{"compound": "Nb3W5(110) slab", "space_group": "Im-3m", "method": "r2SCAN", "H2 adsorption energy ΔE_ads in the molecular state from r2SCAN [eV]": -0.35}
{"compound": "TaNb2C2(01-15) slab", "space_group": "R-3m", "method": "r2SCAN", "H2 adsorption energy ΔE_ads in the molecular state from r2SCAN [eV]": -0.29}
{"compound": "Ni2GaO4(100) slab", "space_group": "Fd-3m", "method": "r2SCAN", "H2 adsorption energy ΔE_ads in the molecular state from r2SCAN [eV]": -0.11}
{"compound": "TaBO4(100) slab", "space_group": "I4_1/amd", "method": "r2SCAN", "H2 adsorption energy ΔE_ads in the molecular state from r2SCAN [eV]": -0.13}